DFT results

Sr4Br3ClI4 [P1, triclinic] / rVV10 / avg. distance from Cl to its 3 NNs: 2.918 angstrom